First-principles data

Compound  Symmetry  Case  Method  Remark  Result
Mg₂Ge₃O₈  #12  at 300 K  DFT (r2SCAN)  -  phononic part of the thermal conductivity 19 W m⁻¹ K⁻¹; isotopically pure lattice thermal conductivity 20 W m⁻¹ K⁻¹; lattice thermal conductivity including grain-boundary scattering (100 nm grains) 10 W m⁻¹ K⁻¹; thermal diffusivity α (lattice only) 6.8 mm²/s; volumetric heat capacity at constant volume 2.82 MJ/(m³ K); heat-capacity-weighted anharmonic linewidth (% of frequency) 1.4
WMo  #227  at 600 K  DFT (r2SCAN)  metallic, and in good metals electrons carry most of the heat; by r2SCAN, their part is 120 W/(m K) at 300 K; the lattice part leaves out scattering by electrons, so may be too high  phononic part of the thermal conductivity 20 W m⁻¹ K⁻¹; isotopically pure lattice thermal conductivity 23 W m⁻¹ K⁻¹; lattice thermal conductivity including grain-boundary scattering (100 nm grains) 13 W m⁻¹ K⁻¹; thermal diffusivity α (lattice only) 7.9 mm²/s; volumetric heat capacity at constant volume 2.58 MJ/(m³ K); heat-capacity-weighted anharmonic linewidth (% of frequency) 0.26
Sr6CoRu2O12  C2/m  at 300 K  r²SCAN+U  -  κL along a 2.9 W m⁻¹ K⁻¹; b-direction phonon thermal conductivity kph 3.4 W m⁻¹ K⁻¹; κL,c 3.1 W m⁻¹ K⁻¹
GdBi2O4I  P4/mmm  at 600 K  DFT (r2SCAN)  -  phononic part of the thermal conductivity 2.7 W m⁻¹ K⁻¹; isotopically pure lattice thermal conductivity 2.7 W m⁻¹ K⁻¹; lattice thermal conductivity including grain-boundary scattering (100 nm grains) 2.3 W m⁻¹ K⁻¹; thermal diffusivity α (lattice only) 1.3 mm²/s; volumetric heat capacity at constant volume 2.12 MJ/(m³ K); heat-capacity-weighted anharmonic linewidth (% of frequency) 7.1
Tb3FeAlS7  P63  at 300 K  DFT (r2SCAN)  -  κL along a 0.60 W m⁻¹ K⁻¹; b-direction phonon thermal conductivity kph 0.60 W m⁻¹ K⁻¹; κL,c 0.91 W m⁻¹ K⁻¹
C40 NbSi₂  #180  at 600 K  DFT (r2SCAN)  metallic, and in good metals electrons carry most of the heat; by r2SCAN, their part is 24 W/(m K) at 300 K; the lattice part leaves out scattering by electrons, so may be too high  κL along a 10 W m⁻¹ K⁻¹; b-direction phonon thermal conductivity kph 10 W m⁻¹ K⁻¹; κL,c 12 W m⁻¹ K⁻¹
Y₃ONTe₂  #62  at 600 K  DFT (r2SCAN)  -  phononic part of the thermal conductivity 1.4 W m⁻¹ K⁻¹; isotopically pure lattice thermal conductivity 1.5 W m⁻¹ K⁻¹; lattice thermal conductivity including grain-boundary scattering (100 nm grains) 1.3 W m⁻¹ K⁻¹; thermal diffusivity α (lattice only) 0.84 mm²/s; volumetric heat capacity at constant volume 1.71 MJ/(m³ K); heat-capacity-weighted anharmonic linewidth (% of frequency) 3.2
Sr₆MgRu₂O₁₂  #12  at 600 K  DFT (r2SCAN)  -  κL along a 1.8 W m⁻¹ K⁻¹; b-direction phonon thermal conductivity kph 2.1 W m⁻¹ K⁻¹; κL,c 1.9 W m⁻¹ K⁻¹
NiAu₂GeO₄  #10  at 600 K  r²SCAN+U  -  phononic part of the thermal conductivity 8.3 W m⁻¹ K⁻¹; isotopically pure lattice thermal conductivity 8.3 W m⁻¹ K⁻¹; lattice thermal conductivity including grain-boundary scattering (100 nm grains) 5.8 W m⁻¹ K⁻¹; thermal diffusivity α (lattice only) 2.5 mm²/s; volumetric heat capacity at constant volume 3.25 MJ/(m³ K); heat-capacity-weighted anharmonic linewidth (% of frequency) 2.7
HoCrTeO₆  #163  at 300 K  r²SCAN+U  -  phononic part of the thermal conductivity 12 W m⁻¹ K⁻¹; isotopically pure lattice thermal conductivity 12 W m⁻¹ K⁻¹; lattice thermal conductivity including grain-boundary scattering (100 nm grains) 7.3 W m⁻¹ K⁻¹; thermal diffusivity α (lattice only) 4.8 mm²/s; volumetric heat capacity at constant volume 2.49 MJ/(m³ K); heat-capacity-weighted anharmonic linewidth (% of frequency) 0.76
TlPTeO₅  #2  at 300 K  DFT (r2SCAN)  -  phononic part of the thermal conductivity 1.1 W m⁻¹ K⁻¹; isotopically pure lattice thermal conductivity 1.1 W m⁻¹ K⁻¹; lattice thermal conductivity including grain-boundary scattering (100 nm grains) 0.98 W m⁻¹ K⁻¹; thermal diffusivity α (lattice only) 0.60 mm²/s; volumetric heat capacity at constant volume 1.80 MJ/(m³ K); heat-capacity-weighted anharmonic linewidth (% of frequency) 4.3
2H-AgGaO₂  -  at 600 K  DFT (r2SCAN)  -  κL along a 8.8 W m⁻¹ K⁻¹; b-direction phonon thermal conductivity kph 8.8 W m⁻¹ K⁻¹; κL,c 12 W m⁻¹ K⁻¹
YScS₃  #62  at 300 K  DFT (r2SCAN)  -  phononic part of the thermal conductivity 2.2 W m⁻¹ K⁻¹; isotopically pure lattice thermal conductivity 2.3 W m⁻¹ K⁻¹; lattice thermal conductivity including grain-boundary scattering (100 nm grains) 1.8 W m⁻¹ K⁻¹; thermal diffusivity α (lattice only) 1.3 mm²/s; volumetric heat capacity at constant volume 1.77 MJ/(m³ K); heat-capacity-weighted anharmonic linewidth (% of frequency) 2.4
Mg₂Al₂Te₂Se₃  #164  at 600 K  r²SCAN+rVV10  -  κL along a 2.2 W m⁻¹ K⁻¹; b-direction phonon thermal conductivity kph 2.2 W m⁻¹ K⁻¹
NiAlS₂  #24  at 600 K  DFT (r2SCAN)  -  κL along a 2.1 W m⁻¹ K⁻¹; b-direction phonon thermal conductivity kph 1.7 W m⁻¹ K⁻¹; κL,c 1.8 W m⁻¹ K⁻¹
AlVAsO6  P42nm  at 300 K  r²SCAN+U  -  phononic part of the thermal conductivity 23 W m⁻¹ K⁻¹; isotopically pure lattice thermal conductivity 23 W m⁻¹ K⁻¹; lattice thermal conductivity including grain-boundary scattering (100 nm grains) 13 W m⁻¹ K⁻¹; thermal diffusivity α (lattice only) 7.7 mm²/s; volumetric heat capacity at constant volume 3.01 MJ/(m³ K); heat-capacity-weighted anharmonic linewidth (% of frequency) 0.98
La₃CuGeS₇  #173  at 300 K  DFT (r2SCAN)  -  κL along a 2.2 W m⁻¹ K⁻¹; b-direction phonon thermal conductivity kph 2.2 W m⁻¹ K⁻¹; κL,c 3.0 W m⁻¹ K⁻¹
Na3Mg2UTe6  C2/m  at 300 K  r²SCAN+rVV10  -  κL along a 1.2 W m⁻¹ K⁻¹; b-direction phonon thermal conductivity kph 1.1 W m⁻¹ K⁻¹; κL,c 0.91 W m⁻¹ K⁻¹
GaTaO₄  #33  at 600 K  DFT (r2SCAN)  -  phononic part of the thermal conductivity 2.6 W m⁻¹ K⁻¹; isotopically pure lattice thermal conductivity 2.6 W m⁻¹ K⁻¹; lattice thermal conductivity including grain-boundary scattering (100 nm grains) 2.2 W m⁻¹ K⁻¹; thermal diffusivity α (lattice only) 0.71 mm²/s; volumetric heat capacity at constant volume 3.57 MJ/(m³ K); heat-capacity-weighted anharmonic linewidth (% of frequency) 5.4
K3Ba2US6  C2/m  at 300 K  r²SCAN+rVV10  -  phononic part of the thermal conductivity 1.7 W m⁻¹ K⁻¹; isotopically pure lattice thermal conductivity 1.7 W m⁻¹ K⁻¹; lattice thermal conductivity including grain-boundary scattering (100 nm grains) 1.2 W m⁻¹ K⁻¹; thermal diffusivity α (lattice only) 1.3 mm²/s; volumetric heat capacity at constant volume 1.31 MJ/(m³ K); heat-capacity-weighted anharmonic linewidth (% of frequency) 3.0
La₄FeGa₃O₁₂  #2  at 300 K  r²SCAN+U  -  phononic part of the thermal conductivity 4.4 W m⁻¹ K⁻¹; isotopically pure lattice thermal conductivity 4.4 W m⁻¹ K⁻¹; lattice thermal conductivity including grain-boundary scattering (100 nm grains) 3.1 W m⁻¹ K⁻¹; thermal diffusivity α (lattice only) 1.6 mm²/s; volumetric heat capacity at constant volume 2.82 MJ/(m³ K); heat-capacity-weighted anharmonic linewidth (% of frequency) 3.1
Ba₂MnTiO₆  #166  at 600 K  r²SCAN+U  -  phononic part of the thermal conductivity 3.0 W m⁻¹ K⁻¹; isotopically pure lattice thermal conductivity 3.0 W m⁻¹ K⁻¹; lattice thermal conductivity including grain-boundary scattering (100 nm grains) 2.5 W m⁻¹ K⁻¹; thermal diffusivity α (lattice only) 1.0 mm²/s; volumetric heat capacity at constant volume 2.98 MJ/(m³ K); heat-capacity-weighted anharmonic linewidth (% of frequency) 4.5
MgIn₂TiO₆  #146  at 300 K  DFT (r2SCAN)  -  phononic part of the thermal conductivity 8.3 W m⁻¹ K⁻¹; isotopically pure lattice thermal conductivity 8.3 W m⁻¹ K⁻¹; lattice thermal conductivity including grain-boundary scattering (100 nm grains) 4.5 W m⁻¹ K⁻¹; thermal diffusivity α (lattice only) 3.0 mm²/s; volumetric heat capacity at constant volume 2.80 MJ/(m³ K); heat-capacity-weighted anharmonic linewidth (% of frequency) 2.1
SrCo₂(AsO₄)₂  #2  at 300 K  r²SCAN+U  -  phononic part of the thermal conductivity 1.4 W m⁻¹ K⁻¹; isotopically pure lattice thermal conductivity 1.4 W m⁻¹ K⁻¹; lattice thermal conductivity including grain-boundary scattering (100 nm grains) 1.2 W m⁻¹ K⁻¹; thermal diffusivity α (lattice only) 0.57 mm²/s; volumetric heat capacity at constant volume 2.43 MJ/(m³ K); heat-capacity-weighted anharmonic linewidth (% of frequency) 4.7